Computed values

compound, case, method, remark, result
GaAs (F-43m) with Sb on 6.25% of the As sites (1.4×10²¹ cm⁻³), "periodic array of neutral dopants, at the undoped r2SCAN lattice, no spin-orbit coupling", HSE06 on r²SCAN geometries, not checked against measurements, electron–dopant scattering potential (rms matrix element × cell volume) for states 1.11 Å⁻¹ apart and 0.41 eV from the band edge 45 eV Å³
β-Ga2O3:P (C2/m) with [P] = 3.2×10²¹ cm⁻³ (8.33% of the Ga sites), "neutral impurity under periodic boundary conditions, site surrounded by 4 O, site-symmetry group m (Cs), cell held at the undoped r2SCAN lattice, without spin-orbit coupling", TASK on r²SCAN geometries, "not checked against measurements; another form is close in energy, and other methods may prefer it", electron–dopant scattering potential (rms matrix element × cell volume) for states 0.87 Å⁻¹ apart and 1.74 eV from the band edge 100 eV Å³
iodine-doped ZnTe (F-43m) with a dopant concentration of 2.8×10²⁰ atoms/cm³ (1.56% of the tellurium replaced), "periodic doping, neutral charge state, lattice vectors held at pristine r2SCAN+rVV10 values, SOC off", LAK on r²SCAN geometries, not checked against measurements, electron–dopant scattering potential (rms matrix element × cell volume) for states 0.90 Å⁻¹ apart and 0.42 eV from the band edge 110 eV Å³
R3m InGaZnO4 with B substituted for 6.25% of the In atoms (7.7×10²⁰ cm⁻³), "Ga and Zn each in their own layers, supercell of neutral dopants, lattice constants from undoped r2SCAN, 3m dopant site, SOC not included", LAK on r²SCAN geometries, "not checked against measurements; another form is close in energy, and other methods may prefer it", electron–dopant scattering potential (rms matrix element × cell volume) for states 0.60 Å⁻¹ apart and 1.09 eV from the band edge 66 eV Å³
"3C-SiC:O (F-43m, [O] = 1.5×10²¹ cm⁻³, 3.12% of Si sites)", "periodically repeated neutral impurities of C2v symmetry, r2SCAN lattice of the pure host, spin-orbit coupling not included", LAK on r²SCAN geometries, not checked against measurements, electron–dopant scattering potential (rms matrix element × cell volume) for states 1.44 Å⁻¹ apart and 0.00 eV from the band edge 27 eV Å³
cubic In2O3 (space group Ia-3) in which H replaces 1.04% of the O atoms (4.8×10²⁰ cm⁻³), "periodic dopants in the neutral charge state, lattice vectors of the r2SCAN-relaxed undoped host, spin-orbit effects omitted", TASK on r²SCAN geometries, not checked against measurements, electron–dopant scattering potential (rms matrix element × cell volume) for states 0.54 Å⁻¹ apart and 0.99 eV from the band edge 150 eV Å³
crystalline InGaZnO4 (R3m) at a substitutional Ce doping level of 1.4×10²¹/cm³ (Zn-site fraction 11.1%), "crystalline, Ga and Zn in distinct layers, ordered neutral dopants, lattice constants fixed at pristine r2SCAN values, SOC neglected", HSE06 on r²SCAN geometries, not checked against measurements, electron–dopant scattering potential (rms matrix element × cell volume) for states 0.73 Å⁻¹ apart and 1.51 eV from the band edge 9 eV Å³
Ce-doped MgZnO2 (Pmc2₁) with 3.12% of the Zn sites replaced by Ce (6.6×10²⁰ cm⁻³), "ordered alloy supercell, periodic charge-neutral doping, pristine r2SCAN lattice constants, SOC not included", TASK on r²SCAN geometries, not checked against measurements, electron–dopant scattering potential (rms matrix element × cell volume) for states 0.56 Å⁻¹ apart and 0.78 eV from the band edge 88 eV Å³
2H-WS2 (P63/mmc) with I on 6.25% of the S sites (2.3×10²¹ cm⁻³), "bulk layered crystal, periodic array of neutral dopants, at the undoped r2SCAN+rVV10 lattice, no spin-orbit coupling", r²SCAN on r²SCAN+rVV10 geometries, not checked against measurements, electron–dopant scattering potential (rms matrix element × cell volume) for states 1.14 Å⁻¹ apart and 0.01 eV from the band edge 51 eV Å³
sulfur-doped GaAlAs2 (P-4m2) containing 3.4×10²⁰ cm⁻³ of substitutional S_As (1.56% of that sublattice), "ordered alloy supercell, periodic charge-neutral doping, pristine r2SCAN lattice constants, SOC not included", LAK on r²SCAN geometries, not checked against measurements, electron–dopant scattering potential (rms matrix element × cell volume) for states 1.11 Å⁻¹ apart and 0.00 eV from the band edge 150 eV Å³
rutile GeO2 (P42/mnm) with H on 1.04% of the O sites (7.5×10²⁰ cm⁻³), "periodic array of neutral dopants, at the undoped r2SCAN lattice, no spin-orbit coupling", TASK on r²SCAN geometries, not checked against measurements, electron–dopant scattering potential (rms matrix element × cell volume) for states 0.62 Å⁻¹ apart and 1.07 eV from the band edge 250 eV Å³